Computed values

r2SCAN+rVV10 gives a (110)-oriented surface of Cu2HgSnTe4 (No. 121) a surface energy of 0.47 J/m2.
r²SCAN predicts that a (001)-oriented surface of Nb2TaTe8V (No. 2) has a surface energy of 0.06 J/m2.
r²SCAN gives the (0001) surface of Y2AsBr2 (R-3m) a surface energy of 0.02 J/m2.
r2SCAN+rVV10 gives a (0001)-oriented surface of S2TeTl6 (No. 157) a surface energy of 0.21 J/m2.
r²SCAN gives a (001)-oriented surface of Nb6O16Sr (No. 38) (remark: may be polar) a surface energy of 1.12 J/m2.
r2SCAN+rVV10 gives the (0001) surface of BiSbTe2S (R3m) a surface energy of 0.16 J/m2.
PBEsol predicts that the (103) surface of ZrMo7 (P4/mmm) has a surface energy of 3.20 J/m2.
r²SCAN gives the (111) surface of ZrRh3B (Pm-3m) a surface energy of 2.19 J/m2.
r²SCAN predicts that a (010)-oriented surface of C4Ti3V (No. 65) has a surface energy of 1.63 J/m2.
r2SCAN+rVV10 gives a (010)-oriented surface of AgSe3Sn2 (No. 71) a surface energy of 0.44 J/m2.
r2SCAN+rVV10 gives a (116)-oriented surface of Au2InMg7 (No. 139) a surface energy of 0.93 J/m2.
r²SCAN predicts that a (110)-oriented surface of Ca2Si3Zn (No. 69) has a surface energy of 0.91 J/m2.
r²SCAN gives a (011)-oriented surface of CuLi3Ni4 (No. 53) a surface energy of 1.42 J/m2.
r²SCAN gives a (310)-oriented surface of Ir2Mn (No. 8) a surface energy of 2.45 J/m2.
r²SCAN gives a (112)-oriented surface of N2Ti5 (No. 15) a surface energy of 2.27 J/m2.
r²SCAN predicts that a (102)-oriented surface of CoGa2Ni (No. 123) has a surface energy of 1.43 J/m2.
r2SCAN+U gives a (100)-oriented surface of O4SiV2 (No. 227) (remark: may be polar) a surface energy of 1.73 J/m2.
r²SCAN gives a (010)-oriented surface of As2Sc5 (No. 15) a surface energy of 1.20 J/m2.
r²SCAN predicts that a (21-31)-oriented surface of Al3Hf2Mo (No. 166) has a surface energy of 2.08 J/m2.
r²SCAN predicts that a (11-20)-oriented surface of InPrPt (No. 189) has a surface energy of 1.15 J/m2.
r2SCAN+rVV10 gives a (101)-oriented surface of Li2MgO4Ti (No. 119) a surface energy of 1.13 J/m2.
r²SCAN predicts that a (10-10)-oriented surface of FeSn2 (No. 180) has a surface energy of 0.68 J/m2.
r²SCAN gives a (001)-oriented surface of HfSiV (No. 129) a surface energy of 2.44 J/m2.
r²SCAN gives a (20-21)-oriented surface of GaHfRu (No. 189) a surface energy of 2.25 J/m2.